SOGGA gives Sc₆TeS₁₂ [R-3, #148] a volume of 20.0 Å3/atom. rSCAN predicts that GaAu₂Mn [Fm-3m, #225] has a net magnetic moment μ of 1.07 μB/atom. GFN1-xTB (tight binding) predicts that ordered BeTe₀.₅Se₀.₅ [Cmmm, #65] has a volume of 20.2 Å3/atom. PET-MAD-S 1.6 (machine-learned potential) predicts that GaRh₃CaGe [P-6m2, #187] has a volume of 17.1 Å3/atom. rSCAN gives Ni₆GeSi₂ [P-6, #174] (remark: doubtful: it relaxed to a cell whose proportions differ from the given one's by over 8%) an E_f of -0.46 eV per atom. DFT (r2SCAN) gives Ga₂GeTe₄ [C2/m, #12] (lattice parameters set to Sc₂GeTe₄ values) a calculated band gap of 0.00 eV. hybrid DFT (HSE06) predicts that ordered Ga₀.₂₅Al₀.₇₅As₀.₂₅Sb₀.₇₅ [P3m1, #156] (uniaxial strain ∥ [0001]: +2.4%, transverse dimensions constant) has a calculated band gap of 0.24 eV. DFT (r2SCAN) predicts that V₂HfBaO₈ [P-3m1, #164] (biaxially strained by +2% in the (10-10) plane) has a calculated band gap of 3.51 eV. DFT (r2SCAN) predicts that Li₂NaAs [Fm-3m, #225] has a volume of 16.2 Å3/atom. r²SCAN+rVV10 predicts that ordered SrZr₀.₅Ti₀.₅O₃ [Pm, #6] has an E_f of -3.43 eV per atom. HISS gives InSc₂N [R-3m, #166] a density of states within about 0.2 eV of the Fermi energy of 0.389 states/eV per atom and a ⟨vF⟩ of 5.995 10⁵ m/s. DFT (PBEsol) gives ZnSeF [C2] (+0.8% biaxial strain in the (001) plane) a lowest zone-center optical phonon frequency (negative if imaginary) of 45.92 1/cm. DFT (LDA) gives Li₂RbF₃ [I4/mmm, #139] a lowest zone-center optical phonon frequency (negative if imaginary) of 121.7 1/cm. DFT (PBEsol) predicts that ordered W₀.₇₅Mo₀.₂₅C [P-6m2, #187] has an electrical resistivity at 300 K of 10.4 μΩ·cm. MACE-MPA-0 (machine-learned potential) gives ordered Ga₀.₅Al₁.₅NP [Pm, #6] (remark: without LO-TO splitting) an ω_max(Γ) of 568 1/cm. PET-OMAD-S+D3(BJ) (machine-learned potential) predicts that Hf2SnS2Se4 [P3m1] (+3% biaxial strain in the (0001) plane, other dimensions held) (remark: without LO-TO splitting) has an ω_max(Γ) of 311 1/cm. r²SCAN+rVV10 gives PbSn₄ [I4/m, #87] (remark: doubtful: it includes the strain energy of another functional's geometry) an E_f of 0.14 eV per atom. PET-MAD-S 1.6 (machine-learned potential) gives SnSr₆S₈ [Fm-3m, #225] a lowest zone-center optical phonon frequency (negative if imaginary) of 77.15 1/cm. hybrid DFT (HSE06) gives PtGe₂ [Pnnm, #58] a calculated band gap of 0.00 eV. Experimentally, it has a band gap of 0 eV (metallic, no gap). HISS gives Cd₂YSbO₆ [R3, #146] an electron band mass of 0.34 m_e. revPBE0 gives BaAgAuF6 [C2] a calculated smallest direct gap of 3.384 eV. r²SCAN+D3(BJ) gives PdPtSn2S8 [P-1] (+3.6% biaxial strain in the (100) plane, other dimensions held) a lowest zone-center optical phonon frequency (negative if imaginary) of 76.62 1/cm. DFT (r2SCAN) predicts that ordered In₀.₇₅Ga₀.₂₅P₀.₇₅As₀.₂₅ [Pmm2, #25] has a lowest zone-center optical phonon frequency (negative if imaginary) of 56.17 1/cm, an average lattice thermal conductivity at room temperature of 23.85 W m⁻¹ K⁻¹ and a Tr(κL)/3 at room temperature with zero isotopic mass variance of 24.04 W m⁻¹ K⁻¹. GFN1-xTB (tight binding) predicts that ordered In₀.₂Ga₀.₂Al₀.₆As [Imm2, #44] has a volume of 22.8 Å3/atom. vdW-DF predicts that Zn₄FeMn [P4/mmm, #123] (uniaxial [100] strain of -0.8%) has a density of states within about 0.2 eV of the Fermi energy of 0.545 states/eV per atom, a DOS spin polarization near EF of -28.79 % and a highest spin magnetic moment among all atomic sites of 3.077 Bohr magnetons. DD-RSH-CAM predicts that ordered BeMgSe₀.₅Te₁.₅ [P-4m2, #115] has a calculated band gap of 3.19 eV. WC gives PbSr₂ [Fm-3m, #225] a lowest zone-center optical phonon frequency (negative if imaginary) of 88.37 1/cm. MACE-MPA-0 (machine-learned potential) gives AlGaZn₃O₆ [R3m, #160] a volume of 11.3 Å3/atom. PET-MAD-S 1.6+D3(BJ) (machine-learned potential) gives BiLaLi₂Se₄ [P2/m, #10] a volume of 24.3 Å3/atom. hybrid DFT (HSE06) predicts that HgZn₂AsI₃ [Pm, #6] (biaxially strained by +2.4% in the (010) plane) has a volume of 37.1 Å3/atom. GW (G0W0 from HSE06) predicts that NbFeO₄ [Pnc2, #30] (lattice parameters set to ScNbO₄ values) has a calculated band gap of 3.86 eV. In the lab, unstrained NbFeO4 (phase not stated) shows an optical gap of 2.05 eV (indirect, photoelectrolysis quantum efficiency). DFT (r2SCAN) gives CuCa₂S₃ [Immm, #71] an E_f of -1.61 eV per atom.